1. FrPbBi (Imm2), (010) surface, 10.8 Å film: MS1 E_vac − E_VBM 3.3 eV
2. PPd2 (Cmc21): r2SCAN+SOC (remark: doubtful: it includes the strain energy of another functional's geometry) E_f -0.4 eV/atom
3. Mo2WPt12 (I4/m): PET-MAD-S 1.6 (machine-learned potential) E_f -0.3 eV/atom
4. HfTiNi4 (F-43m), Co substituting for Ni, 1 in 16: optB88-vdW DOS near EF (about ±0.4 eV) 1.139 states/eV per atom